Simulation summary

Q: What does PBE+D3(BJ) give for a 2D form of VSSe (P6_3mc, hexagonal) (1L)?
A: The magnetic moment is 0.32 Bohr magnetons per atom.

Task: estimate the WC result for a 2D form of SbVSe4.
Answer: magnetic moment 0.09 Bohr magnetons per atom